the gas-phase dissociative ionization e⁻ + Hhfac → hfac⁺ (rearranged) + H + 2 e⁻, parent molecule: hexafluoroacetylacetone (enol), hfac: the neutral radical of the hexafluoroacetylacetonato ligand / r2SCAN-D4//ωB97X-D3(BJ) / thermodynamic threshold (T = 0 K): 14.17 eV
GaSb (F-43m), perfect screw dislocation, Burgers vector 1/2⟨110⟩, line along ⟨110⟩, core structure: shuffle set, in the middle of a six-membered ring, dipole array with cores 21 Å apart / HSE06 on r2SCAN geometries (remark: this method missed its lab check) / topmost filled level measured from the top of the bulk valence band, at a bulk gap of 0.78 eV: 0.15 eV / lowest unoccupied level relative to the bulk VBM (bulk band gap 0.78 eV): 0.54 eV
amorphous SiO2 of ordinary density, built by bond switching, one CO molecule, at one cell's lowest site, centred 2.78 Å from the nearest atom of the undisturbed glass, closest contact C to O 2.89 Å / rev-vdW-DF2 on r2SCAN+rVV10 geometries (remark: not checked against measurements; the glass is a bond-switching model) / binding energy of the dissolved species in the host (free gas as zero, negative if bound): -0.23 eV
a-Ga-Zn-O (cation ratio Ga:Zn = 5:1), Zn atom (bonded to 4 O; 3.60 Å from the defect) at an O vacancy (charge 0; the missing O was bonded to 3 Ga; nearest metals Ga at 1.5 Å, Ga at 1.9 Å, Ga at 2.5 Å, Ga at 3.1 Å and Ga at 3.5 Å) / DFT (r2SCAN) (remark: not checked against measurements; a learned potential made the glass; with the core hole its sign may differ) / initial-state Zn 1s core-level shift (CLS) from the mean Zn binding energy in the defect-free film: 0.13 eV / initial-state contribution to the Zn 1s binding energy shift, referenced to the same atom with no defect present: -0.15 eV
amorphous In-Ga-Zn oxide (In:Ga:Zn = 1:3:2), O atom (of those within 4 Å) whose 1s level changes most at an O vacancy (charge +2) / LAK with a full core hole on r2SCAN geometries (remark: such values missed their lab check; a learned potential made the glass; some sites include a lasting rearrangement of the glass) / O K-edge XAS onset energy averaged over the 3 sites coordinated by 1 In, 2 Ga and 1 Zn (at a cross section of 0.25 Mb, broadened by 1 eV, aligned to the experimental ZnO peak): 532.40 eV / spectral center of mass of the oxygen K-edge XAS within 528–548 eV, after 1 eV broadening and alignment to the measured ZnO peak, mean over 16 sites: 538.52 eV / lowest of 16 site-resolved oxygen K-edge absorption centroids (taken from 528 to 548 eV, spectra broadened by 1 eV and calibrated to the experimental ZnO peak): 538.13 eV / center of gravity of the O K-edge absorption spectrum between 528 and 548 eV (broadened by 1 eV, calibrated against the measured peak of ZnO, highest of 16 sites): 538.84 eV / 1-standard-deviation spread in the center of gravity of the O K-edge absorption spectrum over 16 sites: 0.23 eV / intensity-weighted mean energy of the O K-edge absorption from 528 to 548 eV, averaged over the 5 sites bonded to 2 gallium and 1 zinc atoms, with 1 eV broadening and calibration to the measured peak of ZnO: 538.51 eV
V_O+NH near the interface of amorphous Al$_2$O$_3$ on amorphous In$_3$GaZn$_2$O$_8$, z = 0.4 Å into amorphous Al$_2$O$_3$, with z = 0 at interface 1 / hybrid DFT (HSE06) (remark: one site in one model; not checked against measurements) / E$_B$ vs. free NH radical, positive if bound, constant charge 0: 6.07 eV
the reaction CCN* → C2* + N* on Si-terminated CoSi2(111) / RPBE//rev-vdW-DF2 (remark: the surface itself rearranges) / reaction barrier measured from the adsorbed reactant: 1.49 eV
the reaction H2* → 2 H* on Ru(0001) precovered with 1.9 acac per nm², 1.59 nm² cell, acac: acetylacetonate / RPBE//rev-vdW-DF2 (remark: the clean surface's cell may differ in width) / coverage-induced shift of the transition-state energy from its clean-surface value, both relative to the gas phase: 0.19 eV
ZnInGaO$_4$ (R3m, #160), substitutional vanadium impurity at the Zn site, ordered approximant, 1e20 defects/cc, each with charge +3, excl. free-carrier scattering, directional avg. / r2SCAN + T-matrix and Boltzmann transport (remark: this method missed its lab check on dopants that give free carriers; the real, disordered material conducts heat much less well) / κ$_L$ (300 K, defect mass perturbation only): 24.5 W/m-K
gas-phase reaction HfCpCl3 + SiH3OH → Hf(OSiH3)CpCl2 + HCl, second reactant: a molecular model of a lone silanol, in its smallest model; surface modeled: silica / r2SCAN-D4//ωB97X-D3(BJ) (remark: not checked against measurements) / 298 K reaction enthalpy: -0.7 kJ/mol
B-for-Si substitution at the (111) twin interface in MnP-type NiSi, one segregated atom for every 1.14 nm² of boundary / RPBE (remark: not checked against measurements; the cut leaves faces that lie above the crystal's plain ones) / effect of solute on work of separation, per solute atom, Rice-Wang (positive = cohesion-enhancing, negative = embrittling), ground-state solute site on either fracture surface: -0.10 eV
monoclinic ZrO$_2$, substitutional Os impurity at the Zr site, spin magnetic moments of 0 and 1 μB in charge states -2 and -3, respectively, metastable in charge state -2 / DD-r2SCAN (remark: a lower electronic state was found; one charge is never the lowest (negative U); one vibration describes it poorly; such barriers missed their lab check, and real ones can be far lower) / E$_b$,n (classical, CC diagram, q = -2 before capture): 1.61 eV
TaN (P-62m), F migration by the interstitial mechanism, on the way F takes a site of N and pushes that atom out, in the fastest direction, along [001], under 1 bar each of HF and H2, as if the solution stayed dilute and no compound formed / PBEsol + harmonic transition-state theory on rescaled r2SCAN geometries and vibrations (remark: not checked against measurements; a lower path may have been missed) / common logarithm of the permeability coefficient in atoms per metre per second at 100 °C: -68.5 / common logarithm of the permeability coefficient in atoms per metre per second at 400 °C: -30.1 / common logarithm of the permeability coefficient in atoms per metre per second at 800 °C: -12.2
the aqueous cleavage of the Si-H bond of SiH(SiH3)2-H (a cluster model of silicon) by F⁻, 2 further explicit waters, etchant at 1 mol/L, associative path / LC-ωPBE-D3(BJ)/SMD//B3LYP-D4 (remark: this method missed its lab check) / ΔG‡ at 25 °C (maximum rise in G from the reactants or any prior minimum): 116.8 kJ/mol / log10 of the pseudo-first-order Eyring rate constant per bond in s⁻¹ at 25 °C and 1 mol/L etchant: -7.7
TiSi$_2$ (Fddd, #70), V_Si–Br complex, Br coordinated by 5 Ti and 9 Si / DFT (r2SCAN) (remark: not checked against measurements) / E$_b$ of interstitial Br to the vacancy (no ZPE, E$_b$ > 0 for attraction): 4.75 eV / E$_{bind}$(Br_i–vacancy) incl. ZPE (attraction positive): 4.75 eV
S substituting for Mo at the coincidence interface of tetragonal MoSi2(110) with β-Si3N4(0001), areal solute density 1/0.53 nm⁻², commensurate 3:1 surface cells, θ = 29.9°, ε(Si$_3$N$_4$) = 3.1%, 2.8% / DFT (r2SCAN) (remark: not checked against measurements; an idealized interface, with no sites tried inside the Si3N4; the fracture surfaces are metastable) / ΔE$_{FS}$ of a substitutional solute, bulk MoSi$_2$ site to MoSi$_2$ fracture surface (negative if bound): -6.54 eV
C dangling bond (backed by three C, a C on a Si site of the top layer) with N in place of the C near the interface of SiO2 on the polar faces of 4H-SiC (model 4), d = 1.1 Å into 4H-SiC, interface 1: SiO$_2$/Si-face 4H-SiC(0001) / hybrid DFT (HSE06) (remark: one site in one model; shallow levels aren't counted) / stable charge state in the p-type limit (E$_F$ at the top of the 4H-SiC valence band): 1 e / stable charge state for E$_F$ at the 4H-SiC conduction band minimum: 0.00 e
gas-phase dissociative electron attachment e⁻ + Zr(NEt2) → Zr⁻ + NEt2 / ωB97M-V//ωB97X-D3(BJ) (remark: not checked against measurements; a ground state's spin is unsure; an atom's spin-orbit lowering may be too small) / thermodynamic threshold (T = 0 K): 3.08 eV
two-atom system of uncharged Rb and Bi in free space, lowest potential curve found, separated-atom asymptote set to zero / scalar-relativistic LDA (remark: not checked against measurements; lacks spin-orbit coupling, which matters here) / E$_{int}$ at R = 3 Å: -1.199 eV
decomposition of Al(CH$_3$)$_3$* to Al(CH$_3$)$_2$* + CH$_3$* on the (110) face of NiAl terminated by both aluminum and nickel and carrying 12.8 Al adatoms per square nanometer, simulation cell of 0.94 nm² in the surface plane / harmonic transition-state theory on rev-vdW-DF2 (remark: this method missed its lab check on clean surfaces' barriers; an adsorbed state may be short-lived; the surface itself rearranges; no saddle, as the path falls straight to the products; may be too fast, as any rise to the separated fragments isn't counted; a reactant or product has no intact minimum) / log10 k$_b$ (s⁻¹ per site, unit coverages) at 300 °C: 10.1
aqueous cleavage of the Si-O bond of Si(CH=CH2)(OH)2-OSiH3 (a cluster model of a low-k film or a silane's monolayer) by F⁻, associative pathway, 3 additional explicit waters, etchant concentration 1 mol/L / PBE0-D3(BJ)/SMD//B3LYP-D4 (remark: this method missed its lab check; the change with temperature is unreliable) / log10 of the pseudo-first-order Eyring rate constant per bond in s⁻¹ at 80 °C and 1 mol/L etchant: 2.0
orthorhombic Hf$_{0.5}$Zr$_{0.5}$O$_2$ sandwiched between W(001) electrodes with 6.0 additional O atoms/nm², Zr atom (bonded to 7 O at 2.08 to 2.25 Å and 1 H at 2.38 Å; bonded to the added H; 2.7 Å into the orthorhombic Hf0.5Zr0.5O2 from the electrode's outer plane that the polarization points towards) at interstitial H (0.4 Å outside the electrode's outer plane that the polarization points towards) in a stack / PBEsol ΔSCF on r2SCAN geometries (remark: atoms' shifts narrowly missed their lab check; one small model of the interface; the stack has a lower, rebuilt form; without the defect, a final state screened by an electron from the metal, up to 1 eV under the poorly screened one; a final state screened by an electron from the metal, up to 1 eV under the poorly screened one) / E$_B$(Zr 3d, with defect) − E$_B$(Zr 3d, same atom without defect): 0.21 eV / initial-state contribution to the Zr 3d core-level shift relative to the same atom without the defect: 0.15 eV / ΔE$_B$^final(Zr 3d), screening term only, vs. the same atom without the defect: 0.06 eV
gas-phase dissociative ionization e⁻ + Se(vinyl)Cl → Se(vinyl)⁺ (rearranged) + Cl + 2 e⁻ / B2GP-PLYP-D3(BJ)//ωB97X-D3(BJ) (remark: not checked against measurements; a ground state's spin is unsure) / thermodynamic threshold (T = 0 K): 10.93 eV
Pca21-phase Hf$_{0.5}$Zr$_{0.5}$O$_2$ doped with 6.25% Gd and 6.25% Ga (cation-site basis) and containing 3.12% compensating O vacancies (O-site basis), at zero stress, single quasirandom Hf$_{14}$Zr$_{14}$Gd$_2$Ga$_2$O$_{62}$ supercell without domain walls, tensor axes: 1 long axis, 3 along P (P = 0 in fluorite) / DFT-LDA (remark: not checked against measurements) / elastic stiffness C$_{11}$: 361 GPa / elastic stiffness C$_{22}$: 395 GPa / elastic stiffness C$_{33}$: 386 GPa / elastic stiffness C$_{23}$: 142 GPa / elastic stiffness C$_{13}$: 134 GPa / elastic stiffness C$_{12}$: 156 GPa
the gas-phase ion-pair formation e⁻ + FSO3H → OSFO2⁻ + H⁺ + e⁻, parent molecule: fluorosulfonic acid / ωB97M-V//ωB97X-D3(BJ) (remark: not checked against measurements) / thermodynamic threshold (T = 0 K): 12.93 eV
gaseous RuH2(CO), name: carbonyldihydridoruthenium / CCSD(T)//ωB97X-D3(BJ) (remark: not checked against measurements; a ground state's spin is unsure) / adiabatic IP (cation undergoes rearrangement): 8.29 eV
RuAl(110) (clean surface), C atom (in C6H15O3Si; bonded to 3 H and C; one of 3 alike) of reacted Si(OEt)4 (split into C6H15O3Si (on Al and Ru) and C2H5O (on Al and Ru)), θ = 1.00 nm⁻² / r2SCAN on r2SCAN+rVV10 geometries (remark: other products may be lower) / C Bader charge (ground state): 0.02 e / final-state Bader charge of C, including the core-hole charge: -1.10 e / Bader electron gain ΔN of the adsorbate in response to core ionization (overestimates the transferred charge): 0.50 / initial-state ΔBE(C 1s) range across like atoms (max − min): 0.36 eV
Rh$_2$As (Fm$\bar{3}$m, #225), DFT-r2SCAN optimised crystal structure / LAK / average Fermi velocity: 8.42 ×10⁵ m/s
rhombohedral YOF (R$\bar{3}$m, #166), substitutional Mo impurity at the Y site, Δμ$_i$ = 0 for all elements, relative to the elemental phases / hybrid DFT (HSE06) (remark: a hybrid suits this metal reservoir poorly; not checked against measurements) / formation energy E$_f$ of the defect with charge -1 for a Fermi level at the top of the valence band: 12.24 eV / formation energy E$_f$ of the defect with charge -2 for a Fermi level at the top of the valence band: 17.70 eV / formation energy E$_f$ of the defect with charge -3 for a Fermi level at the top of the valence band: 24.31 eV
gas-phase protolysis MoO2Br2 + (CH3)2NNH2 → MoO2(CH3N(CH3)NH)Br + HBr / ωB97M-V//ωB97X-D3(BJ) (remark: this method missed its lab check on transition metals' reaction enthalpies) / 298 K reaction enthalpy: -4.9 kJ/mol / Gibbs free energy of reaction at 100 °C and 1 bar: 7.3 kJ/mol / Gibbs free energy of reaction at 200 °C and 1 bar: 10.6 kJ/mol / Gibbs free energy of reaction at 300 °C and 1 bar: 13.6 kJ/mol / Gibbs free energy of reaction at 400 °C and 1 bar: 16.6 kJ/mol
5-layer stack of WSe2 in AbA BcB CbC BcB CbC stacking, stacking order: bottom → top, anions: uppercase / rev-vdW-DF2 (remark: not checked against measurements) / valence band edge referenced to the upper vacuum level: -5.095 eV / conduction band edge with respect to the vacuum level above the slab: -4.061 eV
ligand-exchange equilibrium [TaO(OH)$_4$(H$_2$O)]⁻ + H$_4$SiO$_4$ ⇌ [TaO(H$_3$SiO$_4$)(OH)$_3$(H$_2$O)]⁻ + H$_2$O in water, ligand, in any protonation state: silicate / PBE0-D3(BJ)/SMD//B3LYP-D4 with no outer waters (remark: not checked against measurements, and ωB97M-V/SMD's mean absolute error on binding constants is 8.1 log units) / logarithm of the equilibrium constant (log_10 K) at 25 °C: 5.1